La-Ir-Sn compound LaIrSn [P-62m] by r²SCAN (remark: metallic, and in good metals electrons carry most of the heat) → longitudinal elastic wave velocity (vl) 3.91 km/s, vt 1.92 km/s, average speed of sound 2.16 km/s, TD 225 K, minimal lattice thermal conductivity (k_min) 0.53 W m-1 K-1
yttrium platinum gallium silicide (Y2Pt3GaSi4) [P-4m2] by r²SCAN (remark: metallic, and in good metals electrons carry most of the heat) → longitudinal elastic wave velocity (vl) 4.71 km/s, vt 2.09 km/s, average speed of sound 2.36 km/s, TD 272 K, minimal lattice thermal conductivity (k_min) 0.74 W m-1 K-1